Within mBJ, Cd<sub>3</sub>Mg<sub>4</sub>O<sub>7</sub> (cadmium magnesium oxide) [No. 44] is found to have a hole mass (harmonic mean over directions) of 1.806 m_e.
ScNaF<sub>4</sub> (scandium sodium fluoride) [No. 166] (+2.4% uniaxial deformation along [0001], cell otherwise fixed) was studied in GLLB-SC (remark: doubtful), where its hole mass (harmonic mean over directions) equals 1.970 m_e.
BiGe<sub>2</sub>SbSe<sub>5</sub> [No. 156] was studied in rev-vdW-DF2 (remark: doubtful: the gap is so narrow that the bands may be inverted), where its hole mass (harmonic mean over directions) equals 0.135 m_e.
cubic lanthanum aluminate ((001) biaxial strain, ε = +1%) was studied in GGA-PBE (remark: doubtful), where its hole mass (harmonic mean over directions) equals 0.919 m_e.
scandium aluminate [No. 161] was studied in GGA-PBEsol, where its hole mass (harmonic mean over directions) equals 1.085 m_e, its shear modulus (Hill average) equals 103.3 GPa, its Young's modulus (Hill average) equals 262.4 GPa, its elastic constant C11 equals 382.5 GPa and its elastic constant C12 equals 177.4 GPa. When ScAlO3 (perovskite, Pnma) is measured, the shear modulus is 140 GPa (isotropic aggregate).
HfPtS<sub>4</sub> (hafnium platinum sulfide) [No. 10] (-4.5% uniaxial deformation along [001], cell otherwise fixed) was studied in revTPSS, where its hole mass (harmonic mean over directions) equals 0.475 m_e.
GeTi<sub>2</sub>O<sub>6</sub> [No. 5] was studied in AM05 (remark: doubtful), where its hole mass (harmonic mean over directions) equals 2.789 m_e.
Within SCAN, HfTi<sub>2</sub>SiO<sub>8</sub> [No. 12] is found to have a hole mass (harmonic mean over directions) of 2.303 m_e.
ZnGa<sub>2</sub>S<sub>2</sub>Se<sub>2</sub> [No. 5] was studied in GGA-PBE, where its hole mass (harmonic mean over directions) equals 0.337 m_e.
ordered Mg<sub>0.5</sub>Hg<sub>0.5</sub>S [No. 115] was studied in r2SCAN+D4, where its hole mass (harmonic mean over directions) equals 0.417 m_e.
Within LDA, ordered HfS<sub>0.5</sub>Se<sub>1.5</sub> [No. 156] (remark: doubtful: the gap is so narrow that the bands may be inverted) is found to have a hole mass (harmonic mean over directions) of 0.232 m_e.
Within mBJ, MgZn<sub>2</sub>O<sub>3</sub> (magnesium zinc oxide) [No. 44] (pressure: 5 GPa) (remark: doubtful) is found to have a hole mass (harmonic mean over directions) of 1.232 m_e.
PZT 50/50 [No. 123] was studied in LDA+U, where its hole mass (harmonic mean over directions) equals 0.433 m_e.
Mg<sub>3</sub>SeTe<sub>2</sub> [No. 71] was studied in GGA-PBEsol, where its hole mass (harmonic mean over directions) equals 0.478 m_e.
lithium niobite [No. 194] (pressure: 4.5 GPa) was studied in LDA, where its hole mass (harmonic mean over directions) equals 0.597 m_e.
ordered Sn<sub>0.5</sub>Ge<sub>2.5</sub>N<sub>4</sub> [No. 166] (uniaxially strained by +1% along [1-100]) was studied in GGA-PBEsol (remark: doubtful), where its hole mass (harmonic mean over directions) equals 0.798 m_e.
Al6P3As2Sb [C2] was studied in GGA-PBE, where its hole mass (harmonic mean over directions) equals 0.285 m_e.
anti-CdCl2-type Cs2O [R-3m] was studied in GGA-PBE (remark: doubtful), where its hole mass (harmonic mean over directions) equals 2.298 m_e.
Within TPSS, ordered AlAs<sub>0.875</sub>Sb<sub>0.125</sub> [No. 6] (uniaxially strained by -1.2% along [010]) is found to have a hole mass (harmonic mean over directions) of 0.317 m_e.
Within mBJ, Ba2PbSnO6 [Fm-3m] (remark: doubtful) is found to have a hole mass (harmonic mean over directions) of 0.644 m_e.
Within GGA-PBE, wurtzite tin carbide (+1.5% (0001) biaxial strain, out-of-plane dimension fixed) is found to have a hole mass (harmonic mean over directions) of 0.168 m_e, an energy relative to the unstrained cell of 6.802 meV/atom and a mean in-plane stress, positive in tension of 4.445 GPa.
Within r2SCAN+rVV10, AlGe2TaO6 [Fm-3m] (at 7.5 GPa) is found to have a hole mass (harmonic mean over directions) of 0.419 m_e.
Within GGA-PBEsol, TaVO<sub>5</sub> (tantalum vanadium oxide) [No. 10] (pressure: 20 GPa) is found to have a hole mass (harmonic mean over directions) of 1.786 m_e.
ScGaO3 [R3c] (on the lattice of ScAlO3) was studied in GGA-PBE, where its hole mass (harmonic mean over directions) equals 1.907 m_e.
ordered In<sub>0.25</sub>Ga<sub>0.75</sub>S [No. 156] (constrained to the InGa<sub>3</sub>Se<sub>4</sub> lattice) was studied in PBE+D3, where its hole mass (harmonic mean over directions) equals 0.549 m_e.
Within GGA-PBE, Mg<sub>3</sub>Zn<sub>5</sub>SSe<sub>7</sub> [No. 6] ((010) biaxial strain, ε = +3%) is found to have a hole mass (harmonic mean over directions) of 0.304 m_e, an energy relative to the unstrained cell of 12.87 meV/atom and a mean in-plane stress, positive in tension of 2.845 GPa.
Zn<sub>7</sub>S<sub>4</sub>Se<sub>3</sub> [No. 160] (+1.6% (0001) biaxial strain, out-of-plane dimension fixed) was studied in GGA-PBEsol, where its hole mass (harmonic mean over directions) equals 0.349 m_e, its energy relative to the unstrained cell equals 4.982 meV/atom and its mean in-plane stress, positive in tension equals 2.574 GPa.
Within GGA-PBE, Mg<sub>2</sub>SnSiN<sub>4</sub> [No. 5] ((001) biaxial strain, ε = +1.2%) is found to have a hole mass (harmonic mean over directions) of 4.280 m_e, an energy relative to the unstrained cell of 2.839 meV/atom and a mean in-plane stress, positive in tension of 3.108 GPa.
Within LDA, rutile ZnF2 [P42/mnm] is found to have a hole mass (harmonic mean over directions) of 2.714 m_e.
Within GGA-PBEsol, TaNbO<sub>5</sub> (tantalum niobium oxide) [No. 107] (remark: doubtful) is found to have a hole mass (harmonic mean over directions) of 1.454 m_e.
KBiZr<sub>2</sub>O<sub>6</sub> (potassium bismuth zirconium oxide) [No. 123] was studied in r²SCAN (remark: doubtful), where its hole mass (harmonic mean over directions) equals 1.747 m_e.
Within GGA-PBE, KSbS<sub>2</sub> [No. 166] (remark: doubtful) is found to have a hole mass (harmonic mean over directions) of 1.438 m_e.